{"formula": "(111)-oriented polar orthorhombic Hf0.5Zr0.5O2 (space group Pca2_1) between short-circuited (0001)-oriented ruthenium electrodes", "case": "6 cation planes thick, ordered alloy, hcp Ru strained to fit the film, abrupt single-domain model, polarization counted from cubic fluorite, polarized from bottom to top, with one O vacancy just above cation plane 5 from the bottom (by its place in the cubic fluorite), on a site that is fourfold in the bulk, one per 45 Å², neutral cell", "xc": "r2SCAN+rVV10", "remark": "not checked against measurements", "uncorrected vacancy formation energy referenced to O2 at 0 K [eV]": 6.13, "net electrons gained by the bottom electrode's host atoms from the defect (QTAIM)": 0.12, "defect-induced Bader electron gain of the top electrode's own atoms": 0.43}
{"formula": "ferroelectric o-phase (Pca21) Hf0.5Zr0.5O2 (001) layer between two grounded Ti-terminated TiN (111) contacts", "case": "8 cation planes thick, ordered alloy, rock-salt TiN strained to fit the film, abrupt single-domain model, polarization counted from cubic fluorite, polarized from bottom to top, with one O vacancy between cation planes 3 and 4 from the bottom, on a site that is fourfold in the bulk, one per 79 Å², neutral cell", "xc": "PBEsol with a finer k-mesh on r2SCAN+rVV10 geometries", "remark": "not checked against measurements; the film became distorted at an interface", "uncorrected vacancy formation energy referenced to O2 at 0 K [eV]": 6.09}